First-principles data

W(110) (clean surface), Mo(CO)6 adsorbed on a full inhibitor layer of hexafluoroacetylacetone (enol) (bound by Hhfac → C5HO2F6* + ½ H2; 2.0 per nm²), less one molecule per cell,, 1.48 nm² cell | r²SCAN+rVV10 | shortest distance from the molecule's O to the surface's W: 2.06 Å | shortest distance from the molecule's C to the surface's W: 2.00 Å | height of the precursor's Mo above the undisturbed layer's top heavy atom: -1.7 Å | net Bader charge of the adsorbed molecule: -2.69 e